[hybrid DFT (HSE06)] interstitial O near the interface of amorphous HfO2 on amorphous In2O3, 5.0 Å into the amorphous In2O3 from interface 2, bonded to 2 In + 1 O at charge +2, bonded to 3 In at charge -2 (remark: one site in one model; a metastable level; the glass itself may hold the carrier; includes a wider rearrangement of the stack; the defect moves or rebonds away from this site; not converged with the cell's size; its depth differs with its charge; this method missed its lab check): trap energy E_T − E_V for the +1/0 transition, with respect to the a-In2O3 valence band = 0.84 eV, E_C − E_t (+1/0, a-In2O3) = 1.20 eV, trap energy E_T − E_V for the +1/0 transition, with respect to the a-HfO2 valence band = 0.92 eV, E_C − E_t (+1/0, a-HfO2) = 4.64 eV